Task: estimate the r2SCAN with HSE06 band edges result for the P self-interstitial in Ca3InP3 (Pnma) (remark: further charges may be stable).
Answer: trap level E_t − E_v (0/−) 1.35 eV and trap depth E_c − E_t (0/−) 0.32 eV